crystal & symmetry & method & result \\
\hline
rubidium lithium mercury telluride RbLiHgTe2 & I-4m2, tetragonal & PBEsol & electron effective mass 0.10 m0 \\
intermetallic IrZn7 & Fm-3m, cubic & mBEEF & volume 13.9 Å^3/atom \\